Simulation summary

Formula  Symmetry  Functional  Remark  Resistivity ρ at 300 K [micro-ohm cm]
LiSc2In  Cmcm  r²SCAN  doubtful  66
Zr4C2SbS  P-6m2  r²SCAN  -  34